Computed values

Calculations on a B substitutional on Si (B_{Si}) (site 2 of 3) in trigonal TiSiC2 (#156) (1 in every 9 substituted) with GGA-PBEsol yield a substitutional energy of 2.9 eV.

With LDA, we obtain for orthorhombic NbWO4(100) surface (#65) (7.0 Å thick) a density of states N(E) averaged over approximately EF ± 0.2 eV of 0.766 states/eV per atom.

With GGA-PBE, we obtain for monoclinic ordered MnSi0.5Ge0.5(100) surface (#4) (4.6 Å thick) a specific surface energy of 1.4 J m-2.

With GGA-PBEsol, we obtain for wurtzite MgO(10-10) surface (#186) (8.6 Å thick) a CBM depth below vacuum of 2.6 eV. In experiments on MgO (Fm-3m), the electron affinity is 1 eV.